formula & system & functional & Pt-F distance (bond that the reaction breaks) [Å] & Pt-F Mayer bond order (bond that the reaction breaks) & Al-C distance (bond that the reaction breaks) [Å] & Al-C Mayer bond order (bond that the reaction breaks) & Pt-C distance (bond that the reaction forms) [Å] & Pt-C Mayer bond order (bond that the reaction forms) \\
\hline
product-side complex on the gas-phase ligand-exchange pathway from Pt(CH3)F5 + Al(CH3)3 to Pt(CH3)2F4 + Al(CH3)2F & triplet spin state & ωB97X-D3(BJ) & 4.02 & 0.00 & 3.52 & 0.00 & 2.04 & 0.98 \\